Calculated properties

r²SCAN+U run on KU(PO4)2 in R-3 finished: phosphorus 3p occupation number per atom = 1.1, VBM-referenced center of mass of the occupied P 3p partial DOS = -4.92 eV, oxygen 2p occupation number per atom = 4.8, VBM-referenced center of mass of the occupied O 2p partial DOS = -2.79 eV